| Compound | Symmetry | Case | Method | Remark | Result |
|---|---|---|---|---|---|
| CHNH adsorbed on Si-terminated tetragonal WSi2(112) | - | - | RPBE//rev-vdW-DF2 | the same calculation in rev-vdW-DF2 missed its lab check | E_f [CH4(g)/NH3(g)/H2(g) reference] 2.03 eV |
| theta-Al2O3 | - | O-site vacancy, charge -1, spin 1/2, on the O site with 3 Al at a mean 1.79 Å, about Cs symmetry, nucleus: O with 4 Al at 1.79 to 2.07 Å, 2.07 Å from the atom with the most spin, mean of 2 alike | HSE06 | - | ¹⁷O isotropic hyperfine coupling constant -45.2 MHz; oxygen-17 anisotropic hyperfine constant b, defined by A∥ = a + 2b -3.40 MHz; nuclear quadrupole coupling constant of ¹⁷O -1.16 MHz; nuclear quadrupole coupling asymmetry η 0.27; spin density integrated over the atom's Voronoi cell 0.032 electrons; s-orbital spin population in the atom's PAW sphere 0.004 electrons |
| amorphous InGaZnO4 | - | O atom (bonded to 2 In, 1 Ga and 1 Zn at 1.89 to 2.19 Å), defect-free, quenched sample 1 | r2SCAN with semicore states | such values missed their lab check; a learned potential made the glass | NQCC C_Q for ¹⁷O 2.56 MHz |
| the gas-phase dissociative ionization e⁻ + AlHCl → AlH⁺ + Cl + 2 e⁻ | - | - | PBE0-D3(BJ)//ωB97X-D3(BJ) | not checked against measurements | thermodynamic energy threshold E_thr at 0 K 11.89 eV |
| Ta2O5 glass | - | reaction Ta-O + NH3 → Ta-NH2 + H-O of one molecule with one Ta-O bond, initial state with the molecule next to one 2.04 Å bond chosen for a low-lying TS, where the attacked Ta has 6 O neighbors and the leaving O has 2 Ta, at 159° to that bond | r2SCAN+rVV10 | a learned potential made the glass; other bonds change too | Bader effective charge of the Ta being attacked 2.97 e; leaving O Bader charge -1.13 e; Bader charge of the nitrogen from the molecule -1.33 e; net Bader charge on the transferring H 0.47 e |
| the reaction TiCpCl3* + H* → TiCl3* + CpH* on Al-terminated Al3Ti(110) | - | - | optB88-vdW//rev-vdW-DF2 | this method puts whole depositions too far uphill | ΔrE for separately adsorbed species -0.12 eV |
| first transition state in the aqueous cleavage of the Si-O bond of SiF3-OSiH3 (a cluster model of SiO2) by two HF | - | 3 further explicit waters, etchant at 1 mol/L, its parts already together, associative path; at this point: Si-F forms and H transfer | ωB97M-V/SMD//B3LYP-D4 | - | Si–O(leaving group) Wiberg bond index 0.80; IAO net charge q(Si) of the central atom 2.12 e; q_IAO(leaving O) -1.02 e; Si-F WBO (bond being formed) 0.08 |
| GaN in the NaCl (B1) structure containing 16.7% magnesium and 16.7% titanium on the metal sites | - | zero pressure, one Ga32Mg8Ti8N48 SQS | LDA | not checked against measurements | a-axis lattice constant 4.203 Å |
| sublimation Cu2(C10H19N2)2(s) → Cu2(C10H19N2)2(g) (C10H19N2 has SMILES CC(C)(C)N=C1CCC(C)(C)[N-]1) | - | 2 formula units per primitive cell of the P21/c molecular crystal | rev-vdW-DF2 | this method missed its lab check on differences between like compounds | zero-point energy contribution to the sublimation enthalpy -1.3 kJ/mol |
| ferroelectric TaLiO3 | R3c | interstitial W atom | r2SCAN | - | minimum W–O interatomic distance in charge state +1 2.10 Å; minimum W–O interatomic distance in charge state 0 2.15 Å |
| CH3OH* → CH3* + OH* on Ru/Si-terminated RuSi(110) with the CsCl structure | - | - | optB88-vdW//rev-vdW-DF2 | not checked against measurements | ΔrE for separately adsorbed species -0.51 eV |
| cubic Nb | Im-3m | hop of a single Co impurity into an adjacent Nb vacancy, 2.86 Å hop along (0.5, 0.5, 0.5) in fractional coordinates | PBEsol + a wind-force scattering model | the same calculation in r2SCAN missed its lab check; its sign is often wrong in transition metals | electromigration wind-force coefficient K, Z*_wind × ρ, with j parallel to the jump vector (negative = force in the direction of electron flow) 67 μΩ·cm |
| adsorbed Cl atom on the bare (110) surface of copper | - | coverage of 0.93 nm⁻² | vdW-DF2 | - | shortest Cl_ads–Cu_surf bond distance 2.34 Å |
| bare Cu2O(111) | - | surface O atom (bonded to 3 Cu, and to Hf of the adsorbate; 0.3 Å above the adsorbate-free surface's top heavy atom; one of 2 alike) beside the adsorbed product of the step HfCl4 → HfCl3* + Cl*, coverage 0.81 per nm² | r2SCAN+rVV10 | another termination may be more stable; the surface is metastable, as it has a lower form; the product may have lower forms | length of the shortest oxygen–copper bond 1.93 Å; max. O-Cu bond distance 2.13 Å; O–Hf(ads) bond length 1.92 Å |
| amine-functionalized monoclinic HfO2(001) bearing 3.8 bridging NH2 and 3.8 bridging OH groups per square nanometer | - | inhibitor layer of butanethiol (bound by BuSH + NH2* → C4H9S* + NH3), grafting density 0.9 molecules/nm², 1.06 nm² simulation cell | r2SCAN+rVV10 | the slab has a lower form | mean interatomic distance of the S-Hf bonds to the surface 2.72 Å; average Bader charge on each molecule's largest adsorbed fragment -0.60 e; shift in the slab cell's dipole moment on inhibitor coverage, relative to the uninhibited surface (positive end towards vacuum counted as positive) -0.20 e Å |
| MoCp adsorbed on Mo/Si-terminated tetragonal MoSi2(110) | - | - | rev-vdW-DF2 | - | Bader charge on the adsorbate (net) 0.17 e; ΔWF on adsorption, 1.25 nm² per adsorbate -0.34 eV; harmonic ν_max of the adsorbate 3162 cm-1 |